Calculated properties

Pnma Cr3C2(001) on R-3m B6O(10-11); r2SCAN+rVV10 with HSE06 band edges (remark: this method failed a lab check: a barrier's change between two metals on one substrate); E<sub>c</sub> − E<sub>F</sub> at the interface: 1.07 eV; E<sub>F</sub> − E<sub>v</sub> at the interface: 1.73 eV